CCSD(T)//ωB97X-D3(BJ) gives the gas-phase dissociative electron attachment e⁻ + AsH(OH) → As(OH) + H⁻ (remark: not checked against measurements) a thermochemical threshold Eth(0 K) of 2.07 eV.